| Compound | Case | Functional | Interatomic distance R(Rh-C) for the bond cleaved during the reaction [angstrom] | MBO(Rh–C) for the bond broken during the reaction | Interatomic distance R(Al-H) for the bond cleaved during the reaction [angstrom] | MBO(Al–H) for the bond broken during the reaction | Distance between the Rh and H atoms that become bonded in the reaction [angstrom] | Rh-H Mayer bond order (bond formed by the reaction) |
|---|---|---|---|---|---|---|---|---|
| intermediate of the gas-phase ligand exchange Rh(EtCp)(CO)2 + AlH3 → RhH(CO)2 + AlH2(EtCp) | S = 0, new bonds formed and old bonds not yet broken | ωB97X-D3(BJ) | 2.29 | 0.68 | 1.78 | 0.36 | 1.65 | 0.56 |